ordered Mg₀.₅Zn₀.₅Se (R-3m) (biaxially strained by -3.6% in the (10-10) plane) was studied in DFT-PBEsol, where its energy relative to the unstrained structure equals 24.27 meV atom⁻¹ and its mean in-plane stress σ_∥ (positive = tensile) equals -5.699 GPa.
antifluorite Li₂Te (Fm-3m) (biaxially strained by -1.5% in the (001) plane) was studied in rev-vdW-DF2, where its energy relative to the unstrained structure equals 1.844 meV atom⁻¹ and its mean in-plane stress σ_∥ (positive = tensile) equals -0.882 GPa.
Within DFT-r2SCAN, AgZnPO4 (I-4) (-1.6% biaxial strain in the (001) plane) is found to have an energy relative to the unstrained structure of 1.184 meV atom⁻¹ and a mean in-plane stress σ_∥ (positive = tensile) of -0.822 GPa.
BaGeO₃ (R-3) (biaxially strained by +1% in the (11-20) plane) was studied in PET-MAD-S 1.6 (machine-learned potential), where its energy relative to the unstrained structure equals 1.605 meV atom⁻¹ and its mean in-plane stress σ_∥ (positive = tensile) equals 1.743 GPa.
Within PET-OMat-S (machine-learned potential), In₃Se₂S₂ (C2/m) (biaxially strained by -3% in the (001) plane) is found to have an energy relative to the unstrained structure of 12.40 meV atom⁻¹ and a mean in-plane stress σ_∥ (positive = tensile) of -2.794 GPa.
La₂GeMoO₈ (I-4) (biaxially strained by +2.4% in the (001) plane) was studied in DFT-PBEsol, where its energy relative to the unstrained structure equals 10.45 meV atom⁻¹ and its mean in-plane stress σ_∥ (positive = tensile) equals 5.060 GPa.
Cd2SSe (R3m) (+3% biaxial strain in the (0001) plane) was studied in MS1, where its energy relative to the unstrained structure equals 12.44 meV atom⁻¹ and its mean in-plane stress σ_∥ (positive = tensile) equals 2.560 GPa.
Within DFT (LDA), rhombohedral Al4C3 (R-3m) (-0.5% uniaxial strain along [1-100]) is found to have an energy relative to the unstrained structure of 0.276 meV atom⁻¹ and a stress along the uniaxial loading direction (positive for tension) of -1.478 GPa.
Within PET-OMat-S+D3(BJ) (machine-learned potential), SnSi₅C₆ (P3m1) (-2.4% equibiaxial strain in (0001), other strain components zero) is found to have an energy relative to the unstrained structure of 21.86 meV atom⁻¹ and a mean in-plane stress σ_∥ (positive = tensile) of -13.74 GPa.
Within DFT-PBEsol, InCd₂CuSe₄ (Cm) (biaxially strained by +2% in the (010) plane) is found to have an energy relative to the unstrained structure of 5.454 meV atom⁻¹ and a mean in-plane stress σ_∥ (positive = tensile) of 1.684 GPa.
ordered PbGe₀.₂₅Sn₀.₇₅ (Amm2) (biaxially strained by -0.8% in the (010) plane) was studied in PET-MAD-S 1.6 (machine-learned potential), where its energy relative to the unstrained structure equals 0.970 meV atom⁻¹ and its mean in-plane stress σ_∥ (positive = tensile) equals -0.539 GPa.
Within GFN1-xTB (tight binding), Ga5P4Sb (Imm2) (+0.5% biaxial strain in the (100) plane) is found to have an energy relative to the unstrained structure of 0.508 meV atom⁻¹ and a mean in-plane stress σ_∥ (positive = tensile) of 0.680 GPa.
AlB₃N₄ (P-43m) (uniaxial [110] strain of -1.5%, laterally clamped) was studied in DFT-PBEsol, where its energy relative to the unstrained structure equals 3.439 meV atom⁻¹ and its stress along the uniaxial loading direction (positive for tension) equals -10.49 GPa.
Within AM05, cubic Cu₃N (+1.5% uniaxial deformation along [111]) is found to have an energy relative to the unstrained structure of 0.506 meV atom⁻¹ and a stress along the uniaxial loading direction (positive for tension) of 0.831 GPa.
Within PET-OMat-S (machine-learned potential), L12 InPt₃ (uniaxial [001] strain of +3.6%, laterally clamped) is found to have an energy relative to the unstrained structure of 14.89 meV atom⁻¹ and a stress along the uniaxial loading direction (positive for tension) of 7.664 GPa.
Within MACE-MPA-0 (machine-learned potential), TiAlO3 (R-3) (-0.5% biaxial strain in the (0001) plane) is found to have an energy relative to the unstrained structure of 0.610 meV atom⁻¹ and a mean in-plane stress σ_∥ (positive = tensile) of -2.035 GPa.
Pt₃Ti₂ZrSi₃ (P3m1) (biaxially strained by +2% in the (0001) plane) was studied in DFT-PBEsol, where its energy relative to the unstrained structure equals 13.09 meV atom⁻¹ and its mean in-plane stress σ_∥ (positive = tensile) equals 5.934 GPa.
hawleyite (CdS) (+6.75% [001]/[110] shear strain) was studied in Stillinger-Weber (force field), where its energy relative to the unstrained structure equals 16.42 meV atom⁻¹ and its shearing stress (τ) equals 3.131 GPa.
Within HSE06+D3(BJ), β-AuSe (+1.5% uniaxial deformation along [001]) is found to have an energy relative to the unstrained structure of 0.468 meV atom⁻¹ and a stress along the uniaxial loading direction (positive for tension) of 0.436 GPa.
Within vdW-DF3-opt1, anticotunnite Li₂O (biaxially strained by -2.4% in the (001) plane) is found to have an energy relative to the unstrained structure of 5.525 meV atom⁻¹ and a mean in-plane stress σ_∥ (positive = tensile) of -4.981 GPa.
Within r²SCAN-L, cassiterite (SnO₂) (-3.6% equibiaxial strain in (100), other strain components zero) is found to have an energy relative to the unstrained structure of 49.48 meV atom⁻¹ and a mean in-plane stress σ_∥ (positive = tensile) of -17.98 GPa.
Within optB88-vdW, delafossite CuScO₂ (R-3m) (biaxially strained by +1.5% in the (11-20) plane) is found to have an energy relative to the unstrained structure of 5.022 meV atom⁻¹ and a mean in-plane stress σ_∥ (positive = tensile) of 4.596 GPa.
Within DFT (LDA), chalcopyrite CuBSe₂ (biaxially strained by -4.5% in the (100) plane) is found to have an energy relative to the unstrained structure of 33.81 meV atom⁻¹ and a mean in-plane stress σ_∥ (positive = tensile) of -7.562 GPa.
SrSiO₃ (Pm-3m) (+3% uniaxial deformation along [110]) was studied in DFT-PBEsol, where its energy relative to the unstrained structure equals 10.05 meV atom⁻¹ and its stress along the uniaxial loading direction (positive for tension) equals 10.85 GPa.
Within PET-OMAD-S+D3(BJ) (machine-learned potential), hexagonal perovskite Ta₄Ba₅O₁₅ (biaxially strained by +3% in the (0001) plane) is found to have an energy relative to the unstrained structure of 19.88 meV atom⁻¹ and a mean in-plane stress σ_∥ (positive = tensile) of 7.387 GPa.
GeSi₁₀C (P3m1) (+1.5% equibiaxial strain in (11-20), other strain components zero) was studied in GFN1-xTB (tight binding), where its energy relative to the unstrained structure equals 4.516 meV atom⁻¹ and its mean in-plane stress σ_∥ (positive = tensile) equals 1.996 GPa.
B₂PAs (Pmc2₁) (biaxially strained by -1.2% in the (001) plane) was studied in PET-OMat-S (machine-learned potential), where its energy relative to the unstrained structure equals 4.708 meV atom⁻¹ and its mean in-plane stress σ_∥ (positive = tensile) equals -5.028 GPa.
Within rev-vdW-DF2, CaSr₂BaTe₄ (P2/m) (+1% equibiaxial strain in (100), other strain components zero) is found to have an energy relative to the unstrained structure of 1.936 meV atom⁻¹ and a mean in-plane stress σ_∥ (positive = tensile) of 0.810 GPa.
Within rVV10, ordered GeSe₀.₅Te₀.₅ (R3m) (-1.5% uniaxial deformation along [1-100]) is found to have an energy relative to the unstrained structure of 0.961 meV atom⁻¹ and a stress along the uniaxial loading direction (positive for tension) of -0.724 GPa.
Within DFT-r2SCAN, spinel CdIn2O4 (Fd-3m) (+2.4% biaxial strain in the (111) plane) is found to have an energy relative to the unstrained structure of 11.76 meV atom⁻¹ and a mean in-plane stress σ_∥ (positive = tensile) of 5.523 GPa.
AlBAs2 (R3m) (+1% biaxial strain in the (0001) plane) was studied in DFT-PBEsol, where its energy relative to the unstrained structure equals 1.971 meV atom⁻¹ and its mean in-plane stress σ_∥ (positive = tensile) equals 1.832 GPa.
Ge₃Si₆C (Cm) (uniaxial [001] strain of +3%, laterally clamped) was studied in BEEF-vdW, where its energy relative to the unstrained structure equals 10.27 meV atom⁻¹ and its stress along the uniaxial loading direction (positive for tension) equals 5.610 GPa.